Simulation summary

RPBE//rev-vdW-DF2 predicts that the reaction Ru(PhEt)(chd)* → Ru(cyclo[C(CHCH3)CHCHCHCHCH])(chd)* + H* on Ru(0001) precovered with 7.5 NH per nm² (1.59 nm² cell, PhEt: ethylbenzene, chd: 1,3-cyclohexadiene) (remark: any barrier to entering the layer is left out) has a transition-state level on the energy profile, with the gas-phase reactant as zero of 2.52 eV.